N_O in a-InGaZnO4 by HSE06 (relaxed in HSE06) (remark: a learned potential made the glass; not checked against measurements, and a related check on crystals missed) -> site-to-site standard deviation of the oxygen vacancy filling energy (from ½N2, charge 0 → -1, E_F at the conduction band minimum) 0.42 eV, site-to-site standard deviation of the oxygen vacancy filling energy (from ½N2, charge +2 → -1, E_F at the conduction band minimum) 0.65 eV
F on O's site in amorphous Ga2O3 by DD-PBE0 (remark: a learned potential made the glass; not checked against measurements) -> site-to-site standard deviation of the oxygen vacancy filling energy (from ½F2, charge 0 → +1, E_F at the conduction band minimum) 0.29 eV, site-to-site standard deviation of the oxygen vacancy filling energy (from ½F2, charge +2 → +1, E_F at the conduction band minimum) 0.59 eV
F_O defect in a-In-Ga-Zn-O with a cation ratio of In:Ga:Zn = 4:2:3 by r²SCAN (remark: a learned potential made the glass; not checked against measurements) -> site-to-site standard deviation of the oxygen vacancy filling energy (from ½F2, charge 0 → +1, E_F at the conduction band minimum) 0.27 eV
F on O's site in amorphous In-Zn oxide (In:Zn = 1:2) by HSE06 (relaxed in HSE06) (remark: a learned potential made the glass; not checked against measurements) -> site-to-site standard deviation of the oxygen vacancy filling energy (from ½F2, charge +2 → +1, E_F at the conduction band minimum) 0.66 eV
N on O's site in amorphous In-Ga-Zn oxide (In:Ga:Zn = 2:1:3) by HSE06 (relaxed in HSE06) (remark: a learned potential made the glass; not checked against measurements, and a related check on crystals missed; the sites that gave a value needn't be typical) -> site-to-site standard deviation of the oxygen vacancy filling energy (from ½N2, charge 0 → -1, E_F at the conduction band minimum) 0.45 eV, site-to-site standard deviation of the oxygen vacancy filling energy (from ½N2, charge +2 → -1, E_F at the conduction band minimum) 0.69 eV
F on O's site in amorphous In-Zn oxide (In:Zn = 1:5) by r²SCAN (remark: a learned potential made the glass; not checked against measurements; the sites that gave a value needn't be typical) -> site-to-site standard deviation of the oxygen vacancy filling energy (from ½F2, charge 0 → +1, E_F at the conduction band minimum) 0.15 eV, site-to-site standard deviation of the oxygen vacancy filling energy (from ½F2, charge +2 → +1, E_F at the conduction band minimum) 0.36 eV
one Cl atom replacing one O atom in amorphous In-Zn oxide (In:Zn atomic ratio 2:1) by HISS (remark: a learned potential made the glass; not checked against measurements; the sites that gave a value needn't be typical) -> site-to-site standard deviation of the oxygen vacancy filling energy (from ½Cl2, charge 0 → +1, E_F at the conduction band minimum) 0.38 eV
F on O's site in amorphous In-Ga-Zn oxide (In:Ga:Zn = 1:1:2) by HISS (remark: a learned potential made the glass; not checked against measurements) -> site-to-site standard deviation of the oxygen vacancy filling energy (from ½F2, charge 0 → +1, E_F at the conduction band minimum) 0.39 eV, site-to-site standard deviation of the oxygen vacancy filling energy (from ½F2, charge +2 → +1, E_F at the conduction band minimum) 0.57 eV
F_O defect in a-In-Ga-Zn-O with a cation ratio of In:Ga:Zn = 10:1:1 by HISS (remark: a learned potential made the glass; not checked against measurements; the sites that gave a value needn't be typical) -> site-to-site standard deviation of the oxygen vacancy filling energy (from ½F2, charge 0 → +1, E_F at the conduction band minimum) 0.57 eV
Cl_O defect in a-In-Ga-Zn-O with a cation ratio of In:Ga:Zn = 5:1:3 by HSE06 (remark: a learned potential made the glass; not checked against measurements; the sites that gave a value needn't be typical) -> site-to-site standard deviation of the oxygen vacancy filling energy (from ½Cl2, charge 0 → +1, E_F at the conduction band minimum) 0.54 eV, site-to-site standard deviation of the oxygen vacancy filling energy (from ½Cl2, charge +2 → +1, E_F at the conduction band minimum) 0.87 eV